Calculated properties

Q: What does DFT-LDA give for a 2D sheet of ordered InSe0.5S0.5 (two layers, parallel, S over Se) (remark: doubtful)?
A: The electron affinity is 4.6 eV.

Q: What does DFT-LDA give for Cl4 Li1 Tl1 [C2/m]?
A: The energy of formation is -1.3 eV per atom.